| Formula | Symmetry | Theory | Result |
|---|---|---|---|
| monoclinic Na<sub>2</sub>Sr<sub>3</sub>CeS<sub>6</sub> | C2/m, #12 | r²SCAN+rVV10 | electrons per atom (filled shells, Ce 5d) 2.1; electrons per atom (filled shells, Ce 4f) 1.0; band centre from the valence band top (filled shells, Ce 4f) -0.52 eV; electrons per atom (filled shells, S 3p) 5.1; band centre from the valence band top (filled shells, S 3p) -1.00 eV |
| trigonal Cs<sub>2</sub>Ce<sub>2</sub>Se<sub>3</sub>S | P3m1, #156 | r²SCAN+rVV10 | electrons per atom (filled shells, Cs 5p) 6.0; band centre from the valence band top (filled shells, Cs 5p) -9.46 eV; electrons per atom (filled shells, Ce 5d) 1.7; electrons per atom (filled shells, Ce 4f) 1.2; band centre from the valence band top (filled shells, Ce 4f) -0.25 eV; electrons per atom (filled shells, Se 4p) 4.8 |
| orthorhombic AuGeS | Pmn2<sub>1</sub>, #31 | r2SCAN meta-GGA | electrons per atom (filled shells, Au 5d) 9.4; band centre from the Fermi level (filled shells, Au 5d) -5.21 eV; electrons per atom (filled shells, Ge 4s) 1.7; band centre from the Fermi level (filled shells, Ge 4s) -8.34 eV; electrons per atom (filled shells, Ge 4p) 2.4; band centre from the Fermi level (filled shells, Ge 4p) -4.27 eV |
| cubic Ti<sub>3</sub>Si | Pm-3m, #221 | r2SCAN meta-GGA | electrons per atom (filled shells, Ti 3d) 3.0; band centre from the Fermi level (filled shells, Ti 3d) -1.49 eV; electrons per atom (filled shells, Si 3p) 3.3; band centre from the Fermi level (filled shells, Si 3p) -3.36 eV |
| rhombohedral KAg<sub>2</sub>PuCl<sub>6</sub> | R-3, #148 | r²SCAN+U | electrons per atom (filled shells, K 3p) 6.0; band centre from the valence band top (filled shells, K 3p) -12.68 eV; electrons per atom (filled shells, Ag 4d) 9.9; band centre from the valence band top (filled shells, Ag 4d) -2.11 eV; electrons per atom (filled shells, Pu 6d) 1.8; electrons per atom (filled shells, Pu 5f) 5.2 |
| monoclinic AgSnO(PO4) | C2/c | r2SCAN meta-GGA | electrons per atom (filled shells, P 3p) 1.1; band centre from the valence band top (filled shells, P 3p) -6.52 eV; electrons per atom (filled shells, O 2p) 5.0; band centre from the valence band top (filled shells, O 2p) -4.07 eV |
| monoclinic Rb<sub>3</sub>PuF<sub>6</sub> | C2, #5 | r²SCAN+U | electrons per atom (filled shells, F 2p) 5.7; band centre from the valence band top (filled shells, F 2p) -5.02 eV |
| monoclinic C<sub>2</sub>H<sub>4</sub>N<sub>4</sub>O<sub>2</sub>S<sub>2</sub> | P2<sub>1</sub>/c, #14 | r²SCAN+rVV10 | electrons per atom (filled shells, N 2p) 3.7; band centre from the valence band top (filled shells, N 2p) -4.85 eV; electrons per atom (filled shells, S 3p) 2.6; band centre from the valence band top (filled shells, S 3p) -4.74 eV |